We ran r2SCAN meta-GGA on the Cr-Ga compound CrGa<sub>3</sub> in P4<sub>2</sub>/mnm, No. 136 and found that its mean Bader basin volume V<sub>Bader</sub> of Cr is 12.1 Å^3 and its mean Bader basin volume V<sub>Bader</sub> of Ga is 18.2 Å^3.
We ran r²SCAN+U on BaNdCuO<sub>2</sub>(BO<sub>3</sub>) in P4bm, No. 100 and found that its mean Bader basin volume V<sub>Bader</sub> of Ba is 22.2 Å^3, its mean Bader basin volume V<sub>Bader</sub> of Nd is 15.6 Å^3, its mean Bader basin volume V<sub>Bader</sub> of Cu is 9.8 Å^3, its mean Bader basin volume V<sub>Bader</sub> of B is 1.4 Å^3 and its mean Bader basin volume V<sub>Bader</sub> of O is 13.1 Å^3.
We ran r²SCAN+rVV10 on the Sr-Ni-Bi compound Sr<sub>4</sub>Ni<sub>3</sub>Bi<sub>8</sub> in P-4m2, No. 115 and found that its mean Bader basin volume V<sub>Bader</sub> of Sr is 20.2 Å^3, its mean Bader basin volume V<sub>Bader</sub> of Ni is 16.8 Å^3 and its mean Bader basin volume V<sub>Bader</sub> of Bi is 37.9 Å^3.
When indium sulfide (InS) in Pnnm, No. 58 is calculated with r2SCAN meta-GGA, the mean Bader basin volume V<sub>Bader</sub> of In is 22.0 Å^3 and the mean Bader basin volume V<sub>Bader</sub> of S is 27.7 Å^3.
We ran r²SCAN+rVV10 on KCaAsCl6 in P312 and found that its mean Bader basin volume V<sub>Bader</sub> of K is 21.7 Å^3, its mean Bader basin volume V<sub>Bader</sub> of Ca is 13.1 Å^3, its mean Bader basin volume V<sub>Bader</sub> of As is 14.0 Å^3 and its mean Bader basin volume V<sub>Bader</sub> of Cl is 34.5 Å^3.
We ran r2SCAN meta-GGA on the Ni-Pd-Cu compound NiPd<sub>2</sub>Cu<sub>2</sub> in C2/m, No. 12 and found that its mean Bader basin volume V<sub>Bader</sub> of Ni is 11.2 Å^3, its mean Bader basin volume V<sub>Bader</sub> of Pd is 15.3 Å^3 and its mean Bader basin volume V<sub>Bader</sub> of Cu is 11.2 Å^3.
When CaZnF4 in I41/a is calculated with r2SCAN meta-GGA, the mean Bader basin volume V<sub>Bader</sub> of Ca is 11.1 Å^3, the mean Bader basin volume V<sub>Bader</sub> of Zn is 9.6 Å^3 and the mean Bader basin volume V<sub>Bader</sub> of F is 13.8 Å^3.
When the Ni-Rh-Ga compound NiRh<sub>5</sub>Ga<sub>6</sub> in C2/m, No. 12 is calculated with r2SCAN meta-GGA, the mean Bader basin volume V<sub>Bader</sub> of Ni is 12.2 Å^3, the mean Bader basin volume V<sub>Bader</sub> of Rh is 16.3 Å^3 and the mean Bader basin volume V<sub>Bader</sub> of Ga is 11.1 Å^3.
We ran r2SCAN meta-GGA on ScRh3Sb2 in C2/m and found that its mean Bader basin volume V<sub>Bader</sub> of Sc is 11.9 Å^3, its mean Bader basin volume V<sub>Bader</sub> of Rh is 19.1 Å^3 and its mean Bader basin volume V<sub>Bader</sub> of Sb is 20.6 Å^3.
When Y<sub>6</sub>MnSi<sub>2</sub>S<sub>14</sub> in P3, No. 143 is calculated with r2SCAN meta-GGA, the mean Bader basin volume V<sub>Bader</sub> of Y is 14.5 Å^3, the mean Bader basin volume V<sub>Bader</sub> of Mn is 10.9 Å^3, the mean Bader basin volume V<sub>Bader</sub> of Si is 5.3 Å^3 and the mean Bader basin volume V<sub>Bader</sub> of S is 26.4 Å^3.
When BaSn in I41/amd is calculated with r2SCAN meta-GGA, the mean Bader basin volume V<sub>Bader</sub> of Ba is 33.0 Å^3 and the mean Bader basin volume V<sub>Bader</sub> of Sn is 47.5 Å^3.
When C<sub>8</sub>H<sub>9</sub>N<sub>3</sub>O<sub>2</sub> in P-1, No. 2 is calculated with r²SCAN+rVV10, the mean Bader basin volume V<sub>Bader</sub> of C is 8.4 Å^3, the mean Bader basin volume V<sub>Bader</sub> of H is 5.9 Å^3, the mean Bader basin volume V<sub>Bader</sub> of O is 14.2 Å^3 and the mean Bader basin volume V<sub>Bader</sub> of N is 13.8 Å^3.
When lanthanum tantalum boride (LaTaB<sub>4</sub>) in P6/mmm, No. 191 is calculated with r2SCAN meta-GGA, the mean Bader basin volume V<sub>Bader</sub> of La is 18.6 Å^3, the mean Bader basin volume V<sub>Bader</sub> of Ta is 11.5 Å^3 and the mean Bader basin volume V<sub>Bader</sub> of B is 9.2 Å^3.
When C<sub>10</sub>H<sub>19</sub>NO in P2<sub>1</sub>, No. 4 is calculated with r²SCAN+rVV10, the mean Bader basin volume V<sub>Bader</sub> of C is 8.0 Å^3, the mean Bader basin volume V<sub>Bader</sub> of H is 6.4 Å^3, the mean Bader basin volume V<sub>Bader</sub> of O is 15.9 Å^3 and the mean Bader basin volume V<sub>Bader</sub> of N is 12.3 Å^3.
When Pd2TeSe2 in P21/m is calculated with r2SCAN meta-GGA, the mean Bader basin volume V<sub>Bader</sub> of Pd is 18.2 Å^3, the mean Bader basin volume V<sub>Bader</sub> of Te is 26.0 Å^3 and the mean Bader basin volume V<sub>Bader</sub> of Se is 25.2 Å^3.
When the Mg-Zn-Ga compound Mg<sub>2</sub>ZnGa in P2<sub>1</sub>/m, No. 11 is calculated with r2SCAN meta-GGA, the mean Bader basin volume V<sub>Bader</sub> of Mg is 7.1 Å^3, the mean Bader basin volume V<sub>Bader</sub> of Zn is 28.1 Å^3 and the mean Bader basin volume V<sub>Bader</sub> of Ga is 31.3 Å^3.